Computed values

PET-OMAD-S (machine-learned potential) predicts that AlGaTe₃ in #155 (remark: without LO-TO splitting) has a highest Γ-point phonon frequency of 258 cm⁻¹.